DFT results

At the r²SCAN+DMFT on the frontier bands at 600 K with U = 2.5 eV and J = 0.52 eV level, Mg$_{4}$VO$_{5}$ in C2/m (u: 2.5, j: 0.52, bands: r2scan, kelvin: 600) shows a single-axis instantaneous local moment (frontier-band DMFT) of 2.94 Bohr magnetons.
According to r²SCAN+DMFT on the frontier bands at 600 K, Ba2VO4 in P21/c has a single-axis instantaneous local moment (frontier-band DMFT) of 1 Bohr magnetons.